formula, system, method, remark, adiabatic ionisation energy [eV], adiabatic electron affinity [eV], vertical detachment energy (VDE) of the anion [eV]
gaseous GeH2FCl, name: chlorofluorogermane, CCSD(T)//ωB97X-D3(BJ), not checked against measurements, 11.52, 0.51, 2.82